First-principles data

* NbPd2 (space group I4/mmm, #139), (100) slab, film 10.0 angstroms in thickness: r2SCAN work function 4.3 eV
* PtAg (space group Pmmn, #59), (010) slab, film 4.7 angstroms in thickness: rMS-RPBEl work function 5.1 eV
* HfPdNi (space group I4mm, #107), (100) slab, film 8.2 angstroms in thickness: PBEsol work function 4.1 eV
* MnPtCu2 (space group I4/mmm, #139), (100) slab, film 3.7 angstroms in thickness: HSE06 work function 4.2 eV
* SnAs, (10-10) film, about 10 Å thick: PBEsol work function 4.8 eV
* Pt3Al2 (space group P63/mmc), (0001) surface, 6.5 Å film: HSE06 (remark: doubtful) work function 4.9 eV
* Rh2PtIn (space group I4/mmm, #139), (100) slab, film 6.0 angstroms in thickness: HSE06 work function 4.9 eV
* VPd3, (111) film, about 11 Å thick, with Pt for the outermost Pd: r2SCAN (remark: doubtful) work function 5.1 eV